Calculated properties

[DFT (LDA)] polar orthorhombic (Pca21) Hf0.5Zr0.5O2 with Sc on 3.12% of the cation sites and H on 1.56% of the anion sites, stress-free, one quasi-random Zr16Hf15ScO63H cell, uniform polarization reversal with the polar and spacer layers swapping roles (remark: not checked against measurements; the band's highest image may be no saddle; another path to the same state is lower): energy barrier to polarisation reversal, ΔEb = 150.8 meV per formula unit
[LAK on r2SCAN geometries] amorphous Ga-Zn oxide (Ga:Zn = 1:1), Ga atom (bonded to 4 O; 3.59 Å from the defect) at interstitial H (charge -1; as H on metal; nearest metals Ga at 1.6 Å, Zn at 1.7 Å, Zn at 2.7 Å, Ga at 2.7 Å and Ga at 3.2 Å) (remark: such values missed their lab check; a learned potential made the glass; usually not the lowest form at this charge; includes a lasting rearrangement of the glass): ⁷¹Ga quadrupole coupling constant (C_Q) = -18.6 MHz
[r2SCAN on HSE06 geometries] β-Ga2O3, pair made of substitutional Li on the Ga site and substitutional Zr on the Ga site (Li_{Ga}–Zr_{Ga}), charge 0, spin 1/2, on the Ga site with 4 O at a mean 1.84 Å and the Ga site with 6 O at a mean 2.00 Å, about C1 symmetry, nucleus: Ga with 4 O at 1.83 to 1.86 Å, 3.29 Å from the atom with the most spin (remark: the isotropic part lacks core polarization; in a test radical the isotropic part was over 25% off the all-electron value): ⁶⁹Ga isotropic hyperfine coupling = -23.4 MHz, Ga-69 dipolar hyperfine constant A_dip (A∥ = A_iso + 2A_dip) = 0.62 MHz
[r2SCAN+rVV10] initially clean, unterminated 4H-SiC(11-20) after adsorbing 14.9 nm⁻² of Cl, removal of one surface atom as CCl4(g), 1.07 nm² supercell (remark: not checked against measurements; a rebuilt layer, which a real surface needn't reach; an upper bound): minimum removal energy over the sites sampled, any ligands coming from the surface = 7.04 eV
[DFT-r2SCAN] non-crystalline Ga-Zn oxide of metal composition Ga:Zn = 2:1, O atom (bonded to 2 Ga and 1 Zn; 3.67 Å from the defect) at interstitial H (charge -1; as H on metal; nearest metals Ga at 1.5 Å, Ga at 2.6 Å, Ga at 2.8 Å, Ga at 3.1 Å and Zn at 3.1 Å) (remark: not checked against measurements; a learned potential made the glass; usually not the lowest form at this charge; includes a lasting rearrangement of the glass; without the cell's charged background, about 0.2 eV higher per unit of positive charge; with the core hole its sign may differ): O 1s binding energy shift in the initial-state approximation, relative to the O mean in the pristine film = -0.27 eV, initial-state O 1s core-level shift (CLS) from the same atom's binding energy in the pristine structure = -0.03 eV
[DFT-r2SCAN] amorphous In-Ga-Zn oxide (In:Ga:Zn = 1:2:1), O atom (bonded to 1 In, 1 Ga and 2 Zn at 1.88 to 2.32 Å) (the lower in coupling of 2 such), defect-free, quenched sample 5 (remark: such values missed their lab check; a learned potential made the glass): ¹⁷O NMR quadrupolar coupling parameter C_Q = -2.75 MHz, ηQ = 0.75
[DFT-r2SCAN] rhombohedral BaTiO3 (R3m), Mn on Ba's site: Bader charge on Mn for defect charge state q = +4 = 2.05 e, Bader charge on Mn for defect charge state q = +1 = 1.70 e
[DFT-r2SCAN] amorphous In-Ga-Zn oxide (In:Ga:Zn = 1:4:1), O atom (bonded to 1 In and 2 Ga; 3.43 Å from the defect) at interstitial H (charge -1; as H on metal; nearest metals In at 1.9 Å, In at 2.1 Å, Ga at 2.8 Å, In at 3.0 Å and Ga at 3.0 Å) (remark: not checked against measurements; a learned potential made the glass; usually not the lowest form at this charge; without the cell's charged background, about 0.2 eV higher per unit of positive charge; with the core hole its sign may differ): O 1s binding energy shift in the initial-state approximation, relative to the O mean in the pristine film = -0.35 eV, initial-state O 1s core-level shift (CLS) from the same atom's binding energy in the pristine structure = 0.06 eV